Simulation summary

When tetragonal PtW [P4/mmm, #123] is calculated with DFT (r2SCAN), the modulus of rigidity (G) is 157 GPa and the modulus of elasticity is 406 GPa.